DFT results

monoclinic Pt2SnO6 (C2/m), temperature: 300 K / r2SCAN+rVV10 / phononic part of the thermal conductivity 60 W/m-K / lattice thermal conductivity κ_pure of isotopically pure material 63 W/m-K / lattice thermal conductivity at a crystallite size of 100 nm 28 W/m-K / phononic thermal diffusivity 25 mm²/s / volumetric heat capacity at constant volume 2.46 MJ/(m³ K) / heat-capacity-weighted anharmonic phonon linewidth as a percentage of frequency 0.47
hexagonal PrAgPb (P63mc), hole-type charge carriers / r2SCAN with spin–orbit coupling (remark: The undoped crystal's own electrons and holes change the coefficient by 10 μV/K or more up to 10²⁰ per cm³ at 300 K, up to 10²⁰ at 600 K and up to 10²⁰ at 900 K, and the second set's often at heavier doping and lower temperature too. Those values, of which some even have their sign reversed, hang on the overlap, and on giving electrons and holes the same relaxation time. r2SCAN can close a real gap. In the DFT code and without spin-orbit coupling, HSE06 gives these bands no gap) / maximum S²σ/τ at 300 K 0.91 ×10¹⁰ W/(m K² s) / maximum S²σ/τ at 600 K 4.3 ×10¹⁰ W/(m K² s) / maximum S²σ/τ at 900 K 7.7 ×10¹⁰ W/(m K² s)
rhombohedral BaGe(BO3)2 (R-3), temperature: 600 K / r²SCAN / median free path of the heat carriers 13 nm / thermal-conductivity-weighted median phonon group velocity 3.1 km/s / median relaxation time τ of the heat carriers 5.1 ps
monoclinic SnSbBS4 (P21) / r2SCAN and r2SCAN+rVV10 / nc 2.453 / refractive index for light polarized at θ = 73° from z and φ = 0° from x 2.539 / n (E ∥ b) 3.016
RbHoSe2 (R-3m), holes / HSE / thermoelectric power at 900 K and a carrier density of 1e+18 cm⁻³ 678 uV/K / thermoelectric power at 900 K and a carrier density of 1e+19 cm⁻³ 480 uV/K / thermoelectric power at 900 K and a carrier density of 1e+20 cm⁻³ 285 uV/K / thermoelectric power at 900 K and a carrier density of 1e+21 cm⁻³ 114 uV/K
monoclinic Eu2Mg3H10 (C2/m) / r²SCAN / net magnetic moment μ 0.93 μ_B/atom
monoclinic Bi4V2O11 (Cm), free carriers (electrons) / r2SCAN with spin–orbit coupling / thermoelectric power at 300 K and a carrier density of 1e+18 cm⁻³ -562 uV/K / thermoelectric power at 300 K and a carrier density of 1e+19 cm⁻³ -365 uV/K / thermoelectric power at 300 K and a carrier density of 1e+20 cm⁻³ -184 uV/K / thermoelectric power at 300 K and a carrier density of 1e+21 cm⁻³ -65 uV/K
rhombohedral CdRhF6 (R-3) / r2SCAN and HSE06 / static dielectric constant κ 5.8
monoclinic YBiO4 (C2/c), free carriers (electrons) / r2SCAN with spin–orbit coupling / thermoelectric power at 900 K and a carrier density of 1e+18 cm⁻³ -518 uV/K / thermoelectric power at 900 K and a carrier density of 1e+19 cm⁻³ -324 uV/K / thermoelectric power at 900 K and a carrier density of 1e+20 cm⁻³ -148 uV/K
rhombohedral Ba2LaRuO6 (R-3) / r2SCAN and HSE06 / frequency of the highest polar LO mode 694 1/cm
trigonal BaSrZn2O2Se2 (P3m1) / r²SCAN / no 2.287 / nc 2.045
triclinic Y4Al4O11 (P1), free carriers (electrons) / r2SCAN with spin–orbit coupling / thermoelectric power at 300 K and a carrier density of 1e+18 cm⁻³ -610 uV/K / thermoelectric power at 300 K and a carrier density of 1e+19 cm⁻³ -412 uV/K / thermoelectric power at 300 K and a carrier density of 1e+20 cm⁻³ -219 uV/K / thermoelectric power at 300 K and a carrier density of 1e+21 cm⁻³ -71 uV/K
monoclinic Ca2YRuO6 (P21/c) / r2SCAN and HSE06 / wavenumber of the most intense infrared band 509 1/cm / highest infrared intensity among the vibrational modes 1828 km/mol / total IR intensity 12531 km/mol / frequency of the highest polar LO mode 741 1/cm
pyrochlore Lu2Sn2O7, free carriers (electrons) / r2SCAN with spin–orbit coupling / maximum S²σ/τ at 300 K 2.4 ×10¹⁰ W/(m K² s) / maximum S²σ/τ at 600 K 6.5 ×10¹⁰ W/(m K² s) / maximum S²σ/τ at 900 K 12 ×10¹⁰ W/(m K² s)
antiperovskite Nd3InC / r2SCAN with spin–orbit coupling (remark: The undoped crystal's own electrons and holes change the coefficient by 10 μV/K or more up to 10²¹ per cm³ at 300 K, up to 10²¹ at 600 K and up to 10²¹ at 900 K, and the second set's often at heavier doping and lower temperature too. Those values hang on the overlap, and on giving electrons and holes the same relaxation time. r2SCAN can close a real gap. In the DFT code and without spin-orbit coupling, HSE06 gives these bands no gap) / intrinsic carrier density at 300 K 2.9e+20 cm⁻³ / intrinsic carrier density at 600 K 4.8e+20 cm⁻³ / intrinsic carrier density at 900 K 7.4e+20 cm⁻³
Tb3CuSiS7 (P63) / HSE / high-frequency relative permittivity 6.51 / real part of the refractive index 2.55 / optical birefringence 0.051 / normal-incidence reflectance below the band gap 0.191 / electronic polarisability 37.4 Å³ per formula unit
Ca2MgMoO6 (P21/c), at 600 K / r²SCAN / lattice thermal conductivity κL in the a direction 2.7 W/m-K / κL,b 2.6 W/m-K / c-axis phonon thermal conductivity kph 2.9 W/m-K
pentahydrite (MgSO4·5H2O), hole-type charge carriers / r2SCAN with spin–orbit coupling (remark: The holes are so heavy that they may hop rather than move in bands, which the calculation assumes) / thermoelectric power at 600 K and a carrier density of 1e+18 cm⁻³ 839 uV/K / thermoelectric power at 600 K and a carrier density of 1e+19 cm⁻³ 641 uV/K / thermoelectric power at 600 K and a carrier density of 1e+20 cm⁻³ 443 uV/K / thermoelectric power at 600 K and a carrier density of 1e+21 cm⁻³ 245 uV/K
wurtz-kesterite Ag2FeSiS4 / r²SCAN / highest phonon frequency ω_max 523 1/cm / highest LO phonon frequency at Γ 521 1/cm / phonon band centre 216 1/cm / Debye temperature from the first moment of the phonon density of states 414 K / largest phonon DOS gap 94 1/cm / vibrational energy at 0 K 40.1 meV atom⁻¹
ErNi4As2 (P42/mnm) / r²SCAN / phonon energy ħω below which 50% of the resistivity ρ(77 K) arises 15 meV
cubic antiperovskite Ca3AsN, free carriers (electrons) / r2SCAN with spin–orbit coupling (remark: The undoped crystal's own electrons and holes change the coefficient by 10 μV/K or more up to 10¹⁸ per cm³ at 900 K, and the second set's often at heavier doping and lower temperature too. Those values hang on the gap, and on giving electrons and holes the same relaxation time. r2SCAN usually makes a gap too narrow. HSE06 gives these bands a gap of 1.44 eV) / thermoelectric power at 600 K and a carrier density of 1e+18 cm⁻³ -530 uV/K / thermoelectric power at 600 K and a carrier density of 1e+19 cm⁻³ -334 uV/K / thermoelectric power at 600 K and a carrier density of 1e+20 cm⁻³ -154 uV/K / thermoelectric power at 600 K and a carrier density of 1e+21 cm⁻³ -48 uV/K
rhombohedral Nb2Ru3Ge2 (R3m), temperature: 600 K / r²SCAN / wavenumber below which vibrational modes carry 50% of the heat current 99 1/cm / wavenumber below which vibrational modes carry 90% of the heat current 202 1/cm
orthorhombic Ca5Al2Sb6 (Pbam), free carriers (electrons) / HSE06 with spin–orbit coupling / thermoelectric power at 300 K and a carrier density of 1e+18 cm⁻³ -472 uV/K / thermoelectric power at 300 K and a carrier density of 1e+19 cm⁻³ -277 uV/K / thermoelectric power at 300 K and a carrier density of 1e+20 cm⁻³ -100 uV/K / thermoelectric power at 300 K and a carrier density of 1e+21 cm⁻³ -10 uV/K
monoclinic HgCd5O6 (C2/m) / r2SCAN with spin–orbit coupling (remark: The undoped crystal's own electrons and holes change the coefficient by 10 μV/K or more up to 10²¹ per cm³ at 300 K, up to 10²¹ at 600 K and up to 10²¹ at 900 K, and the second set's often at heavier doping and lower temperature too. Those values hang on the overlap, and on giving electrons and holes the same relaxation time. r2SCAN can close a real gap) / undoped thermopower at 300 K with ∇T along the direction of best electrical conduction 35 uV/K / undoped thermopower at 600 K with ∇T along the direction of best electrical conduction 26 uV/K / undoped thermopower at 900 K with ∇T along the direction of best electrical conduction 16 uV/K / zero-doping Seebeck coefficient at 300 K in the second most conductive principal direction -9 uV/K / zero-doping Seebeck coefficient at 600 K in the second most conductive principal direction -20 uV/K / zero-doping Seebeck coefficient at 900 K in the second most conductive principal direction 5 uV/K